| Formula | Symmetry | Functional | Remark | Result |
|---|---|---|---|---|
| LiBa4AsSe3 | P3m1, No. 156 | r2SCAN | the crystal is unstable | energy to give off solid Se 4.72 eV per atom |
| Zr3Se4S2 | C2/m, No. 12 | r2SCAN | - | energy to give off solid Se 1.10 eV per atom; mass that the first step gives off as Se 8.1 % |